First-principles data

formula & symmetry & case & method & remark & result \\
\hline
SrCu$_{4}$Sb$_{2}$ & R-3m & - & r²SCAN & - & computed band gap 0.00 eV \\
Y$_{3}$Pd$_{4}$Zn$_{4}$ & Immm & - & r²SCAN & - & interband ε2 (0.5 eV) 113; interband ε2 (0.75 eV) 82; interband ε2 (1 eV) 45; interband ε2 (1.25 eV) 34; interband ε2 (1.5 eV) 25; interband ε2 (2 eV) 14 \\
ordered Ta$_{0.5}$Nb$_{0.5}$CoSn & Pm & 119Sn Mössbauer spectrum & r²SCAN & - & mean isomer shift against CaSnO3 or SnO2 1.41 mm/s \\
Sr$_{3}$Ag$_{2}$Al$_{9}$ & Immm & - & r²SCAN & - & plasma frequency 3.10 eV; rms Fermi velocity 6.04 ×10⁵ m/s; resistivity times mean free path 32.5 ×10⁻¹⁶ Ω m²; lowest plasma frequency 2.57 eV; highest plasma frequency 3.79 eV; resistivity times mean free path along best axis 22.1 ×10⁻¹⁶ Ω m² \\
Sr6ScCr(BO3)6 & R-3 & - & r²SCAN+U shifted to the HSE06 gap & - & onset of direct absorption at 1 per μm 6.01 eV; computed onset above band gap 0.59 eV; onset of direct absorption at 10 per μm 6.11 eV; direct absorption at 589 nm 0.00 per μm; efficiency of an ideal solar cell 0.5 μm thick by direct absorption 0.0 % \\
C$_{15}$H$_{12}$FN$_{3}$O$_{2}$ & P-1 & - & r²SCAN+rVV10 & - & mean electron mass 5.30 m_e \\
C$_{5}$H$_{3}$ClCuNS & P2$_{1}$/c & - & r²SCAN+rVV10 shifted to the HSE06 gap & - & computed onset above band gap 0.01 eV; onset of direct absorption at 10 per μm 2.47 eV; direct absorption at 589 nm 0.00 per μm; efficiency of an ideal solar cell 0.5 μm thick by direct absorption 16.8 % \\
Cs$_{4}$H$_{2}$S & I-42d & - & r²SCAN+rVV10 & - & mean Bader charge (Cs) 0.75 e; mean Bader charge (H) -0.77 e; mean Bader charge (S) -1.47 e \\
Tl$_{3}$Ho$_{2}$PuS$_{6}$ & C2/m & - & r²SCAN+rVV10 shifted to the HSE06 gap & 4f levels left out & computed onset above band gap 0.39 eV; onset of direct absorption at 10 per μm 3.79 eV; direct absorption at 589 nm 0.00 per μm; efficiency of an ideal solar cell 0.5 μm thick by direct absorption 4.7 % \\
CeCo2Ga8 & Pbam & - & r²SCAN & - & computed band gap 0.00 eV \\
Ba2AlO3F & P4/nmm & - & r²SCAN & - & energy of formation -3.31 eV/atom \\
K$_{6}$Na$_{3}$GaP$_{4}$ & P6$_{3}$/mmc & - & r²SCAN+rVV10 & - & volume 26.2 Å³/atom \\